Calculated properties

Task: estimate the r2SCAN+rVV10 result for the band of the antisymmetric C-H stretch of CH3 bonded to C (2 modes per cell) at the reacting site after the step O-H* + Si(nPr)(OMe)3 → O-Si(nPr)(OMe)2* + MeOH on amorphous SiO2 with 4.1 OH per nm² (1.5 nm² cell) (remark: such values missed their lab check in r2SCAN+rVV10; one small patch, and a learned potential made the glass; the product may have lower forms).
Answer: lowest harmonic normal-mode frequency within the band 3090 1/cm and ω_harm (highest mode of the band) 3095 1/cm

Task: estimate the r2SCAN+rVV10 result for the band of the bend of SiH bonded to three Si (10 modes per cell) at the reacting site before the step Si-H* + MoO2Cl2 → Si-MoO2Cl* + HCl on Si(110), with one H on each top Si atom (1.3 nm² cell).
Answer: lowest harmonic normal-mode frequency within the band 608 1/cm and ω_harm (highest mode of the band) 647 1/cm

Task: estimate the r2SCAN+rVV10 result for the band of the antisymmetric C-H stretch of CH3 bonded to N (the lower in wavenumber of 2 such; 3 modes per cell) at the reacting site after the step N-H* + Hf(NMe2)4 → N-Hf(NMe2)3* + HNMe2 on (0001) face of beta-Si₃N₄ carrying 6.0 NH₂ sites and 6.0 NH sites per nm² (1.5 nm² cell) (remark: such values missed their lab check in r2SCAN+rVV10; the product may have lower forms).
Answer: lowest harmonic normal-mode frequency within the band 2911 1/cm, ω_harm (highest mode of the band) 2966 1/cm, vibrational wavenumber (harmonic, probing field normal to the surface) 2956 1/cm and band position (harmonic, electric vector parallel to the surface) 2931 1/cm

Q: What does r2SCAN+rVV10 give for the band of the O-H stretch of hydrogen-bonded OH bonded to two Al (7 modes per cell) on hydroxylated α-Al₂O₃(0001) surface with 15.3 bridging OH groups per nm² (1.4 nm² cell) (remark: such values missed their lab check in r2SCAN+rVV10)?
A: The lowest harmonic normal-mode frequency within the band is 3577 1/cm and the ω_harm (highest mode of the band) is 3590 1/cm.

Task: estimate the r2SCAN+rVV10 result for the band of the umbrella of CH3 bonded to N (6 modes per cell) at the reacting site after the step Ge-H* + Hf(NMe2)4 → Ge-Hf(NMe2)3* + HNMe2 on Ge(100)-(2×1):H with one H bonded to each Ge of every dimer (1.3 nm² cell) (remark: the product may have lower forms).
Answer: lowest harmonic normal-mode frequency within the band 1423 1/cm, ω_harm (highest mode of the band) 1456 1/cm, vibrational wavenumber (harmonic, probing field normal to the surface) 1453 1/cm and band position (harmonic, electric vector parallel to the surface) 1443 1/cm